First-principles data

- surface reaction BH₂OC(CH₃)(CHC(CH₃)(O))_ads → acac_ads + BH₂_ads on Ru(0001), acac: acetylacetonate: rev-vdW-DF2 (remark: this method missed its lab check; a lower, chelated state may have been missed) ETS − EIS, with the adsorbed reactant as initial state 1.01 eV
- the reaction Rh(acac)(cod)* → Rh(acac)* + cod* on Rh(211) precovered with 7.9 O per nm², 1.78 nm² cell, acac: acetylacetonate, cod: 1,5-cyclooctadiene: RPBE//rev-vdW-DF2 (remark: the surface itself rearranges; DFT didn't follow the whole path; the reactant is unbound in this method, so this means little) ETS − EIS, with the adsorbed reactant as initial state 1.46 eV
- dissociation step *CH₂OH → *CH₂ + *OH on the (100) facet of Ir: optB88-vdW//rev-vdW-DF2 (remark: the same calculation in rev-vdW-DF2 missed its lab check) ETS − EIS, with the adsorbed reactant as initial state 0.61 eV
- the reaction CH3CH2I* → CH2CH2I* + H* on Mo(110) precovered with 10.7 F per nm², 1.12 nm² cell: rev-vdW-DF2 (remark: this method missed its lab check on clean surfaces' barriers; the layer has a lower arrangement that the search missed; the barrier may be too high, as the path starts above the reactants' lowest state; the layer rearranges into a higher form than its reference, and a lower one may exist) ETS − EIS, with the adsorbed reactant as initial state 0.95 eV
- CH₂CHNCH₂* → CH₂CHNCH* + H* on the Al-terminated NiAl(100) surface: optB88-vdW//rev-vdW-DF2 (remark: the same calculation in rev-vdW-DF2 missed its lab check) ETS − EIS, with the adsorbed reactant as initial state 0.99 eV, apparent activation energy relative to the gas-phase reactant -2.46 eV